Computed values

Calculations on WCrSi4 in #12 with PBE (remark: doubtful: it includes the strain energy of another functional's geometry) yield an enthalpy of formation of -0.3 eV per atom.